{"compound": "amorphous phase of In-Ga-Zn-O with 3:1:1 cation stoichiometry", "system": "In atom (with a share of the trapped electrons; neighbours O at 2.15, 2.20, 2.24, 2.27 and 2.44 Å; nearest metal In at 2.93 Å; 1.95 Å from the defect) at an O vacancy (charge 0; the missing O was bonded to 3 In and 1 Zn; nearest metals In at 2.0 Å, In at 2.1 Å, Zn at 2.5 Å, In at 2.7 Å and Zn at 2.9 Å)", "method": "LAK ΔSCF on r²SCAN geometries", "remark": "not checked against measurements; a learned potential made the glass; it may ionize in a larger cell", "core-level In 3d binding-energy shift (relative to its element's mean in the defect-free film) [eV]": -0.61}
{"compound": "short-circuited Rh(001)/PbTiO3(001)/Rh(001) capacitor with a tetragonal P4mm film", "system": "16 cation planes thick, ending in TiO2 below and PbO above, fcc Rh strained to fit the film, abrupt single-domain model, at the top electrode", "method": "PBEsol on r²SCAN+rVV10 geometries", "remark": "the same calculation in r2SCAN+rVV10 missed its lab check; carriers spilled into the film in r2SCAN+rVV10, so barriers and fields reflect a pinned band edge, not the interface; includes any change in the interface's bonding", "change in the electron barrier on polarization switching (pointing away from the electrode minus toward it) [eV]": 0.03}
{"compound": "an extra Au atom in amorphous Si3N4", "system": "charge +2, Fermi level at mid-gap, mean over cells' lowest sites", "method": "r²SCAN+rVV10 on r²SCAN geometries", "remark": "not checked against measurements; a learned potential made the glass; charge or spin leaves the guest in some cells; the guest binds to a flaw of the glass in some cells", "solution energy (against bulk Au) [eV]": 4.13, "solution energy (against a free Au atom) [eV]": 0.31}
{"compound": "alpha-Al2O3", "space_group": "R-3c", "system": "Hf on Al's site next to Zn on Al's site, charge +1, spin 1/2, about C1 symmetry, nucleus: Zn with 6 O at 1.91 to 2.19 Å, part of the defect, 1.95 Å from the atom with the most spin", "method": "PBEsol on HSE06 geometries", "remark": "HSE06, which gave the structure, may spread the hole too far", "quadrupole coupling eQVzz/h of ⁶⁷Zn [MHz]": 29.8, "net spin on the atom (in its Voronoi cell) [electrons]": 0.117}
{"compound": "gas-phase ion-pair formation e⁻ + Ti(NMe2)(OH) → Ti(OH)⁻ + NMe2⁺ (rearranged) + e⁻", "method": "ωB97M-V//ωB97X-D3(BJ)", "remark": "not checked against measurements", "thermochemical threshold energy at 0 K [eV]": 8.49}
{"compound": "reaction Hf(NH)I3* + H* → Hf(NH)I2* + HI* on the Hf/N-terminated HfN(100) surface", "method": "harmonic transition-state theory on rev-vdW-DF2", "remark": "this method missed its lab check on barriers; freeing the products takes more than this barrier; a reactant or product has no intact minimum", "log10 of the forward rate constant in s⁻¹ (200 °C, per site at unit coverages)": -17.6, "log10 of the forward rate constant in s⁻¹ (300 °C, per site at unit coverages)": -12.2, "log10 of the forward rate constant in s⁻¹ (400 °C, per site at unit coverages)": -8.4}
{"compound": "MgZnO2", "space_group": "Pmc21", "system": "substitutional Ir impurity at the Mg site, alloy with ordered site occupancies", "method": "HSE06", "distance from the Ir atom to its nearest neighbour, O (charge 0) [Å]": 2.06, "displacement of the Ir atom from the lattice site (charge 0) [Å]": 0.26, "distance from the Ir atom to its nearest neighbour, O (charge -1) [Å]": 2.00, "displacement of the Ir atom from the lattice site (charge -1) [Å]": 0.64}
{"compound": "trimolybdenum silicide", "space_group": "Pm-3n", "system": "freestanding 0.64-nm-diameter nanowire oriented along the [110] direction, 15 atoms per unit cell, composition Mo11Si4", "method": "PBEsol on rescaled r²SCAN geometries", "remark": "functionals differ widely on its moments; its moments gain little, and may vanish with more k-points", "largest atomic magnetic moment [μB]": 0.00}
{"compound": "amorphous AlOF", "system": "ligand transfer F* + CCl4 → Cl* + CFCl3, which hands Cl to a top Al atom (originally bonded to 4 F and 2 O), 1.39 nm² cell", "method": "r²SCAN+rVV10", "remark": "this method missed its lab check on barriers; a higher saddle may lie on the way; includes a rearrangement after desorption; one site of one small amorphous model; the starting site has a lower form", "overall barrier (largest rise from any state to a later one, desorption included) [eV]": 1.11}
{"compound": "a-In-Ga-O (cation ratio In:Ga = 1:5)", "system": "Ga atom (neighbours O at 1.80, 1.81, 2.03 and 2.03 Å; nearest metal Ga at 2.76 Å; 2.16 Å from the defect) at an O vacancy (charge +2; the missing O was bonded to 3 Ga; nearest metals Ga at 2.2 Å, Ga at 2.3 Å, Ga at 2.3 Å, Ga at 3.4 Å and In at 3.4 Å)", "method": "HSE06 on r²SCAN geometries", "remark": "such values missed their lab check; a learned potential made the glass", "quadrupole coupling C_Q of ⁷¹Ga [MHz]": -47.2, "field-gradient asymmetry η": 0.54}
{"compound": "reaction Rh(cod)(Cp)* → Rh(cyclo[CCHCHCHCH])(cod)* + H* on Rh(211) precovered with 1.1 (Cp) per nm²", "system": "1.78 nm² cell, cod: 1,5-cyclooctadiene", "method": "optB88-vdW//rev-vdW-DF2", "remark": "the same calculation in rev-vdW-DF2 missed its lab check on clean surfaces' barriers; an adsorbate's ring lies on the surface, and has nearly left its metal", "activation barrier from the adsorbed reactant [eV]": 0.66}
{"compound": "the reaction Ni(EtCp)2(g) + 5 chd(g) → Ni(s) + 2 EtCpH(g) + 5 C6H6(g) + 4 H2(g)", "system": "EtCpH: 1-ethylcyclopentadiene, chd: 1,3-cyclohexadiene", "method": "ωB97M(2) with measured sublimation enthalpies", "remark": "the same calculation in ωB97M-V missed its lab check", "reaction enthalpy at 298 K [eV]": -1.06}
{"compound": "clean GaAs(111)B-2×2", "system": "neutral Se atom on As's site, 1.66 nm² cell", "method": "HSE06-D3(BJ)//r²SCAN+rVV10", "remark": "r2SCAN+rVV10 missed its lab check; includes a rearrangement of the surface", "segregation energy from the fifth atomic layer to the top atomic layer (a site that bears an adatom) (negative if favourable) [eV]": -0.77}
{"compound": "wurtzite GaN", "space_group": "P63mc", "system": "Fe on Ga's site next to Sc on Ga's site, charge +1, spin 2, about C1 symmetry, nucleus: Ga with 4 N at 1.92 to 1.98 Å, 3.23 Å from the atom with the most spin", "method": "r²SCAN on HSE06 geometries", "quadrupole coupling eQVzz/h of ⁶⁹Ga [MHz]": 17.2, "net spin on the atom (in its Voronoi cell) [electrons]": 0.015}
{"compound": "a-In-Zn-O (cation ratio In:Zn = 1:1)", "system": "Zn atom (with a share of the trapped electrons; neighbours O at 1.89, 2.02 and 2.09 Å; nearest metal In at 2.63 Å; 2.06 Å from the defect) at an O vacancy with one H 2.0 Å away (charge -1; as H on metal; the missing O was bonded to 1 In and 3 Zn; the metals nearest to the vacant site are In at 1.6 Å, Zn at 1.9 Å, Zn at 2.1 Å, Zn at 2.6 Å and Zn at 3.3 Å)", "method": "LAK ΔSCF on r²SCAN geometries", "remark": "not checked against measurements; a learned potential made the glass; it may ionize in a larger cell; metals trap two of the electrons, and in HSE06 such forms are almost never as stable as charge +1; without the cell's charged background, about 0.2 eV higher per unit of positive charge", "core-level Zn 2p binding-energy shift (relative to its element's mean in the defect-free film) [eV]": -0.39}
{"compound": "zinc oxide", "system": "substitutional Ir impurity at the Zn site, charge +2, spin 1/2, about Cs symmetry, nucleus: O with 4 Zn at 1.94 to 1.98 Å, 3.93 Å from the atom with the most spin", "method": "r²SCAN on HSE06 geometries", "remark": "sensitive to the k-mesh", "quadrupole coupling eQVzz/h of ¹⁷O [MHz]": 0.30, "net spin on the atom (in its Voronoi cell) [electrons]": 0.007}
{"compound": "MgZnSe2", "space_group": "P-4m2", "system": "substitutional Pd impurity at the Zn site, alloy with ordered site occupancies", "method": "HSE06", "remark": "less sure for a partly filled d or f shell; a charge may not be stable; the host's gap may be too narrow", "transition level above valence band (-1/-2) [eV]": 2.90, "transition level below conduction band (-1/-2) [eV]": 0.05}
{"compound": "titanium disilicide", "space_group": "Cmcm", "system": "C49 phase (a < c < b setting), shear on the (001) plane in the [100] direction, remaining stress components relaxed to zero", "method": "PBEsol", "remark": "not checked against measurements; in r2SCAN an instability sets in before the peak", "engineering shear strain at the peak stress [%]": 21}
{"compound": "aqueous SiH(OH)2-H + H2O reaction (Si-H cleavage)", "system": "associative mechanism, in pure water, 3 extra water molecules treated explicitly", "method": "r²SCAN-D4/SMD//B3LYP-D4", "remark": "this method missed its lab check; the change with temperature is unreliable", "log10 of the Eyring rate per bond in s⁻¹ (80 °C, in pure water)": 0.0, "log10 of the Eyring rate per bond in s⁻¹ (160 °C, in pure water)": 0.9}
{"compound": "TiTaN2", "space_group": "I41/amd", "system": "F in an interstitial position, another low-energy site, F coordinated by 2 Ti, 1 Ta and 4 N, host N displaced off its lattice sites, 0.78 Å from the nearest ideal N site", "method": "r²SCAN", "remark": "the real crystal is probably full of vacancies, unlike this ideal one; rough, from a coarse k-mesh", "relaxation volume [Å³]": 15.4}
{"compound": "amorphous In-Ga oxide (In:Ga = 2:1)", "system": "O atom (bonded to 1 In and 2 Ga; 2.73 Å from the defect) at an O vacancy holding one H (charge -1; as H on metal; the missing O was bonded to 1 In and 2 Ga; nearest metals In at 1.7 Å, Ga at 1.9 Å, Ga at 2.4 Å, In at 3.2 Å and Ga at 3.4 Å)", "method": "LAK on r²SCAN geometries", "remark": "such values missed their lab check; a learned potential made the glass; it may ionize in a larger cell; metals trap two of the electrons, and in HSE06 such forms are almost never as stable as charge +1; the sign means little, as η is near 1", "quadrupole coupling C_Q of ¹⁷O [MHz]": -4.19}
{"compound": "reaction Si3H8* + Cl* → SiH3SiH2SiH2* + HCl* on Ni-terminated δ-Ni2Si(100) (axes b < a < c) precovered with 5.7 Cl per nm²", "system": "1.05 nm² surface supercell", "method": "harmonic transition-state theory on r²SCAN+rVV10//rev-vdW-DF2", "remark": "the same calculation in rev-vdW-DF2 missed its lab check on clean surfaces' barriers; an adsorbed state may be short-lived; it may split as it lands; the barrier may be too high, as the path starts above the reactants' lowest state; the layer rearranges into a higher form than its reference, and a lower one may exist; close to its periodic image, so may depend on the cell's size", "log10 of the forward rate constant in s⁻¹ (200 °C, per site at unit coverages)": -6.0, "log10 of the forward rate constant in s⁻¹ (300 °C, per site at unit coverages)": -2.9, "log10 of the forward rate constant in s⁻¹ (400 °C, per site at unit coverages)": -0.6}
{"compound": "H_i defect in amorphous In-Nb oxide, cation ratio In:Nb = 5:1", "method": "HISS", "remark": "a learned potential made the glass; leaves out levels buried in the valence band", "standard deviation over sites of the filled Kohn-Sham level of H (charge -1) [eV]": 0.13}
{"compound": "the gas-phase protolysis NiCp(NO) + HI → NiI(NO) + CpH", "method": "transition-state theory with Eckart tunneling on r²SCAN-D4//ωB97X-D3(BJ)", "remark": "the same calculation in ωB97M-V missed its lab check on rates; spin-contaminated", "log10 of the rate constant in cm³ molecule⁻¹ s⁻¹ (100 °C, high-pressure limit)": -23.2, "log10 of the rate constant in cm³ molecule⁻¹ s⁻¹ (200 °C, high-pressure limit)": -20.8, "log10 of the rate constant in cm³ molecule⁻¹ s⁻¹ (300 °C, high-pressure limit)": -19.2, "log10 of the rate constant in cm³ molecule⁻¹ s⁻¹ (400 °C, high-pressure limit)": -18.1}
{"compound": "alpha-quartz silica", "system": "substitutional B impurity at the Si site next to a substitutional P impurity at the Si site, total magnetic moment 1 μB for q = +1 and 0 μB for q = 0, metastable configuration at q = 0", "method": "DD-r²SCAN", "transition level above valence band (+1/0) [eV]": 2.48, "transition level below conduction band (+1/0) [eV]": 8.10}
{"compound": "Al0.67Sc0.33N in the NaCl (B1) structure containing 4.17% calcium and 4.17% titanium on the metal sites", "system": "stress-free, Al28Sc16Ti2Ca2N48 SQS supercell, one configuration", "method": "r²SCAN+rVV10", "mean Bader charge of Al [e]": 2.52, "mean Bader charge of Sc [e]": 1.89, "mean Bader charge of Ca [e]": 1.36, "mean Bader charge of Ti [e]": 2.10, "mean Bader charge of N [e]": -2.24}
{"compound": "a single Mo adatom on Ag(111) under 3% of biaxial tension", "method": "r²SCAN+rVV10", "remark": "not checked against measurements", "hopping diffusion barrier in the easiest direction [eV]": 0.036}
{"compound": "amorphous phase of In-Ga-Zn-O with 5:1:3 cation stoichiometry", "system": "O atom (neighbours Zn at 1.98 Å (which has 4 O), In at 2.19 Å (5 O), In at 2.30 Å (4 O), In at 2.34 Å (6 O); 3.65 Å from the defect) at an O vacancy (charge 0; the missing O was bonded to 2 In and 2 Zn; nearest metals Zn at 1.5 Å, In at 1.9 Å, In at 2.0 Å, Zn at 2.9 Å and Zn at 3.5 Å)", "method": "r²SCAN with a full core hole", "remark": "such values missed their lab check; a learned potential made the glass; the structure isn't a minimum in HSE06", "shift of the onset of the O K-edge absorption (relative to the same atom without the defect) [eV]": -0.22, "shift of the centroid of the O K-edge absorption (relative to the same atom without the defect) [eV]": 0.07}
{"compound": "Ru(0001), with a quarter layer of O in hcp hollows (2×2)", "system": "band of the rock of CH3 bonded to Ru (the lower in wavenumber of 2 such; one mode per cell) at the reacting site after the step InMe3 → InMe2* + Me*, 1.0 nm² cell", "method": "rev-vdW-DF2", "remark": "not checked against measurements; the product may have lower forms", "infrared intensity (per cell, field normal to the surface) [km/mol]": 1.4}
{"compound": "AuAl", "space_group": "P21/m", "system": "defect formed when N substituted on the Au site rearranges, initial position: Au(2e), nearest Al at 2.59 Å, β = 92°", "method": "PBEsol", "remark": "not checked against measurements; a lower pair with a displaced host atom isn't counted; a host atom left its site as it relaxed", "formation energy relative to that of N's most stable site (extreme Au-rich limit, where a native defect costs no energy) [eV]": 0.12, "formation energy relative to that of N's most stable site (extreme Al-rich limit, where a native defect costs no energy) [eV]": 0.12, "formation energy relative to that of N's most stable site (chemical potentials midway between their two extremes) [eV]": 0.12}
{"compound": "zinc-blende SiC (3C, F-43m) with 3.12% Pb substitution on the Si sublattice (1.5×10²¹ dopants/cm³)", "system": "neutral dopants in a periodic supercell, undoped r2SCAN lattice parameters, without SOC", "method": "LAK on r²SCAN geometries", "remark": "not checked against measurements", "number of free carriers per dopant in the host's bands": 0.00}
{"compound": "monoclinic hafnium oxide", "system": "substitutional C impurity at the O site next to a substitutional Sn impurity at the Hf site, charge -1, spin 1/2, on the O site with 4 Hf at a mean 2.20 Å, about C1 symmetry, nucleus: Hf with 6 O at 2.05 to 2.28 Å and 1 C at 2.31 Å, 2.31 Å from the atom with the most spin", "method": "DD-PBE0 on HSE06 geometries", "remark": "this charge is never the stable one; the isotropic part lacks core polarization", "isotropic ¹⁷⁷Hf hyperfine coupling a [MHz]": 107, "axial ¹⁷⁷Hf hyperfine coupling b (A∥ = a + 2b) [MHz]": 14.9}